compound  symmetry  theory  remark  result
TlScSn2Br8  P-1  r2SCAN+rVV10  -  per-atom electron population of the occupied Sn(5p) states 1.5; per-atom electron population of the occupied Br(4p) states 5.4; DOS-weighted average of E − E_VBM over occupied Br 4p states -2.02 eV
Rb3NaZn2F9  P-3m1  r2SCAN meta-GGA  -  Na-site Vzz -0.43 ×10²¹ V/m²; asymmetry parameter of the electric field gradient at Na 0.00; Na quadrupolar coupling constant CQ (absolute value) 1.07 MHz; max. NQR freq. (Na) 0.535 MHz; Zn-site Vzz 0.87 ×10²¹ V/m²; asymmetry parameter of the electric field gradient at Zn 0.00
Cu2RhTeO6  P-1  r2SCAN+U  -  minimum Te–O interatomic distance 1.87 Å; minimum Cu–O interatomic distance 1.88 Å; minimum Rh–O interatomic distance 1.98 Å
nickel platinum silicide Ni8Pt2Si  C2/m  r2SCAN meta-GGA  -  mean Bader charge on nickel atoms 0.08 e; mean Bader charge on platinum atoms -0.54 e; mean Bader charge on silicon atoms 0.44 e
AgW3O9F  Cc  r2SCAN meta-GGA  -  computed band-gap energy 1.84 eV
Pa3TeBr7  P3m1  r2SCAN+rVV10  -  n-type DOS effective mass 4.0 m0; electron effective density of states (Nc) at 300 K 2e+20 cm^-3; separation between the lowest conduction band and the next one of the same spin 0.13 eV; absolute energy difference between the majority- and minority-spin conduction band edges 0.23 eV; effective mass of holes 17 m0; hole density-of-states effective mass 11 m0
samarium chromium boride SmCr2B6  Immm  r2SCAN meta-GGA  4f moments left out  logarithmic volume derivative of the magnetic moment 5.75; K 202 GPa
zinc nickel titanium oxide ZnNiTiO4  Imma  r2SCAN+U shifted to the HSE06 gap  -  absorption threshold for vertical transitions at α = 1 μm⁻¹ 3.60 eV; computed absorption onset relative to the band gap 0.67 eV; absorption threshold for vertical transitions at α = 10 μm⁻¹ 3.95 eV; α_dir(589 nm) 0.00 per μm; limiting efficiency of a 0.5-micrometre-thick solar cell based on the direct absorption spectrum 1.1 %